Calculated properties

- baddeleyite (zirconium oxide), As substitutional on O, charge +2, spin 1/2, on the O site with 3 Zr at a mean 2.09 Å, about C1 symmetry, nucleus: As with 1 O at 1.90 Å and 3 Zr at 2.58 to 2.86 Å, part of the defect and with the most spin: HSE06 hybrid DFT (remark: this charge is never the stable one; the isotropic part lacks core polarization; in a test radical the isotropic part was over 25% off the all-electron value) ⁷⁵As isotropic hyperfine coupling constant a_iso 170 MHz, b(⁷⁵As) (anisotropic hf term, A∥ = a + 2b) 210 MHz
- non-crystalline sp² BN, one Xe atom, most favorable site in one cell, center to nearest glass atom 2.71 Å before insertion, shortest contact after insertion 3.07 Å for Xe–N: r²SCAN+rVV10 (remark: not checked against measurements; the glass is a bond-switching model) E(host + dissolved gas) − E(host) − E(free gas) 0.78 eV, zero-point correction to the dissolution energy 0.02 eV
- wurtzite gallium(III) nitride, gallium–nitrogen divacancy, charge +2, spin 1, about Cs symmetry, nucleus: Ga with 4 N at 1.89 to 1.98 Å, 3.29 Å from the atom with the most spin, mean of 2 alike: DD-PBE0 on HSE06 geometries (remark: the isotropic part lacks core polarization) isotropic hf interaction constant a of ⁶⁹Ga -12.3 MHz, axial hyperfine coupling constant b of ⁶⁹Ga (with A∥ = a + 2b) 0.41 MHz
- gaseous Al(EtCp)(CH3)2, 10 Pa in N2 carrier gas at 100 Pa: unimolecular rate theory on CCSD(T)//PBE0-D3(BJ) (remark: the same calculation in ωB97M-V missed its lab check on main-group rates) upper bound on the total one-step unimolecular decomposition rate constant, as log10(k/s⁻¹), at 100 °C -10.8, upper bound on the total one-step unimolecular decomposition rate constant, as log10(k/s⁻¹), at 200 °C -5.7, upper bound on the total one-step unimolecular decomposition rate constant, as log10(k/s⁻¹), at 300 °C -2.3, upper bound on the total one-step unimolecular decomposition rate constant, as log10(k/s⁻¹), at 400 °C 0.1, lower bound on the temperature at which the total one-step unimolecular decomposition rate reaches 0.01 s⁻¹ 310 °C
- surface reaction CH3CH2CH2C_ads → CH3CH2CHC_ads + H_ads on single-crystal Pt(111): rev-vdW-DF2 (remark: this method missed its lab check) energy barrier for the surface reaction from the adsorbed initial state 0.91 eV
- amorphous oxide with a metal composition of In:Ga:Zn = 2:1:1, O atom (of a hydroxyl; neighbours Zn at 1.97 Å (which has 4 O), Zn at 2.02 Å (4 O), In at 2.24 Å (6 O); H at 1.006 Å; 1.01 Å from the defect) at interstitial H (charge +1; as a hydroxyl; nearest metals Zn at 2.2 Å, Ga at 2.4 Å, Zn at 2.4 Å, In at 2.6 Å and In at 2.8 Å): LAK on r²SCAN geometries (remark: such values missed their lab check; a learned potential made the glass) ¹⁷O QCC (C_Q) -4.10 MHz, EFG asymmetry parameter η 0.49
- gaseous Ga(NH2)3, name: triamidogallium: binary-encounter-Bethe (BEB) theory on Hartree-Fock orbitals with an ωB97M-V threshold (remark: not checked against measurements) peak total electron-impact ionisation cross-section 10.4 Å², position of the maximum in the electron ionisation cross-section 81 eV
- shorted parallel-plate capacitor made of (0001)-oriented WZ Al0.67Sc0.33N and (111)-oriented, titanium-terminated TiN electrodes, 8 cation planes thick, ordered alloy with zigzag chains of the rarer cation, rock-salt TiN strained to fit the film, abrupt single-domain model, with 1 N added for each outermost cation at its top interface, polarized toward the top interface: r²SCAN+rVV10 (remark: the same calculation in HSE06 missed its lab check; the electrode is strained by up to 5.6%) electron barrier height for polarization directed away from the interface 0.66 eV, Φn (P pointing toward the interface) 2.04 eV, hole Schottky barrier height with polarization pointing away from the interface 2.72 eV, EF − EV at the interface that the polarisation points towards 1.34 eV
- tetragonal CaGaN (P4/nmm, no. 129), at the r2SCAN equilibrium geometry: DFT (PBEsol) a-axis ρ₀λ figure of merit in the constant-mean-free-path approximation 18.9 ×10⁻¹⁶ Ω m², ρλ along the c axis at constant λ 73.1 ×10⁻¹⁶ Ω m², ρ·λ (constant-MFP model, with ρ taken as 3/Tr σ) 25.2 ×10⁻¹⁶ Ω m²
- the gas-phase dissociation ZrCl(OEt)⁻ → ZrCl⁻ + OEt: ωB97M-V//ωB97X-D3(BJ) (remark: not checked against measurements; a structure keeps a stray imaginary mode) dissociation energy at 0 K 5.15 eV
- the reaction SiH3Br* → SiH2Br* + H* on Mo(110): rev-vdW-DF2 (remark: not checked against measurements) energy of reaction with all species adsorbed separately -0.41 eV
- breakdown of CF$_3$C(O)CC(O)CF(O)O already adsorbed on copper (111) into CF$_3$C(O)CCO* and OCFO*: rev-vdW-DF2 C–C distance at the transition state (breaking bond) 1.93 angstrom, magnitude of the TS imaginary frequency with the slab atoms held fixed 540 cm^-1, net Bader charge of the adsorbate at the transition state -1.81 e, ZPE difference between transition state and initial state -0.05 eV